{"compound": "trigonal CsMnO6At", "space_group": "P312", "system": "neutral Li in an interstitial position (Li_i), supercell of 27 atoms", "method": "PBEsol+SOC", "net spin moment of the cell [μB]": 7.99, "largest spin moment on one atom [μB]": 2.457, "largest orbital moment on one atom, in size [μB]": 0.029}